Calculated properties

TiW2S5Te (Cm, No. 8), +0.5% biaxial strain in the (001) plane | GFN1-xTB (tight binding) (remark: doubtful: it relaxed to a cell whose proportions differ from the given one's by over 8%) | cell volume per atom: 17.3 Å³ per atom